DFT results

Ti₂Pb₂O₅ (No. 123) by SevenNet-l3i5 (machine-learned potential) (remark: without LO-TO splitting) -> ω_max(Γ) 628 cm^-1
K2PbBr6 (I4/m) by PBEsol+D3 -> atomic volume 31.5 Å³ per atom